We ran PBEsol on CuGaO2 [P3m1] and found that its heat of formation is -1.1 eV per atom.
When a 2D sheet of Ta1 Te4 W1 is calculated with PBE, the heat of formation is -0.2 eV per atom.
When Au1 Ga1 [P3m1] is calculated with PBE, the heat of formation is -0.1 eV per atom.
We ran SevenNet-l3i5 (machine-learned potential) on Mo1 N3 Nb2 [P-6m2] and found that its heat of formation is -0.7 eV per atom.
When Li5 Mn5 O12 Sn2 [C2] is calculated with PBE+U, the heat of formation is -2.1 eV per atom.
We ran PET-MAD-S 1.6 (machine-learned potential) on Ga1 N6 Sc5 [Amm2] and found that its heat of formation is -1.8 eV per atom.
We ran r2SCAN on Pb1 Th1 [Pm-3m] and found that its heat of formation is -0.3 eV per atom.
When PZT 50/50 [Pmm2] is calculated with TPSS (remark: doubtful: it includes the strain energy of another functional's geometry), the heat of formation is -2.5 eV per atom.
We ran r2SCAN on carrollite (copper cobalt sulfide) (remark: doubtful: it includes the strain energy of another functional's geometry) and found that its heat of formation is -0.5 eV per atom.
We ran LDA on Lu2GaScSe6 [P-6m2] and found that its heat of formation is -1.3 eV per atom.
We ran rev-vdW-DF2 on W2PtSe2Te4 [P3m1] and found that its heat of formation is -0.1 eV per atom.
When S1 Se3 Sn1 W1 [P3m1] is calculated with PBEsol (remark: doubtful: it includes the strain energy of another functional's geometry), the heat of formation is -0.2 eV per atom.
When O4 Sn1 V1 [Cmmm] is calculated with PBEsol, the heat of formation is -2.1 eV per atom.
We ran PBEsol on Hf1 O8 Sn3 [Cm] and found that its heat of formation is -2.1 eV per atom.
We ran revPBE on Au2 Li4 Pb1 Sn1 [R3m] and found that its heat of formation is -0.5 eV per atom.
When Ni1 Si8 Ti3 [Pm-3m] is calculated with LAK, the heat of formation is 0.0 eV per atom.
We ran PBE+U on Rb3PdMnO4 [Cmcm] and found that its heat of formation is -1.6 eV per atom.
We ran rSCAN on Bi2TiAlO6 [P4/mmm] (remark: doubtful: it includes the strain energy of another functional's geometry) and found that its heat of formation is -2.2 eV per atom.
We ran PBEsol on PbSi2N4 [I-42d] (remark: doubtful: it includes the strain energy of another functional's geometry) and found that its heat of formation is -0.5 eV per atom.
We ran PBE on Al1 Mn2 P2 [Cmmm] and found that its heat of formation is 0.0 eV per atom.
We ran r2SCAN on iron(II) selenate [Cmcm] (remark: not the ground state; doubtful: it includes the strain energy of another functional's geometry) and found that its heat of formation is -0.9 eV per atom.
We ran PBEsol on S3 Se1 Te2 Zn6 [Pmm2] and found that its heat of formation is -0.6 eV per atom.
We ran WC on Pd4 Si1 V1 [Pmmn] (remark: not the ground state; doubtful: it includes the strain energy of another functional's geometry) and found that its heat of formation is -0.3 eV per atom.
We ran PBE on Mo1 O6 Te1 [Pmn21] (remark: doubtful: it includes the strain energy of another functional's geometry) and found that its heat of formation is -0.9 eV per atom.
We ran PBE+U on Na2TaVO6 [P4/mmm] and found that its heat of formation is -2.6 eV per atom.
When Al1 As3 Ga5 Sb3 [R3] is calculated with PBE, the heat of formation is -0.2 eV per atom.
We ran PBE on Ba1 Cd3 Se4 [Pm-3m] and found that its heat of formation is -0.7 eV per atom.
We ran PBE on Ba1 Hf1 Pt2 [Amm2] (remark: doubtful: it includes the strain energy of another functional's geometry) and found that its heat of formation is -0.6 eV per atom.
We ran PBEsol on In1 Se1 Te1 Tl1 [Ima2] and found that its heat of formation is -0.4 eV per atom.
We ran rev-vdW-DF2 on Al3 Co4 Fe1 [P4/mmm] (remark: doubtful: it includes the strain energy of another functional's geometry) and found that its heat of formation is -0.5 eV per atom.
We ran optB88-vdW on Cu1 In1 O1 [Pma2] (remark: doubtful: it relaxed to a cell whose proportions differ from the given one's by over 8%) and found that its heat of formation is -0.6 eV per atom.
We ran SevenNet-l3i5+D3(BJ) (machine-learned potential) on monoclinic hafnium oxide and found that its heat of formation is -3.6 eV per atom. In experiments on it, the formation enthalpy is -1144.7 kJ/mol, or -3.9547 eV/atom (monoclinic, 298 K).